DFT results

crystal & symmetry & case & theory & cubic forces at classical thermal displacements percent of harmonic & four phonon percent of heat carrying phonons scattering & tunnelling percent of conductivity \\
\hline
Ca3Al2Si3O12 & Ia-3d & at 300 K & DFT (r2SCAN) & 13 & 3 & 13 \\
AgCuMgF6 & P-31c & at 300 K & DFT (r2SCAN) & 23 & 10 & 16 \\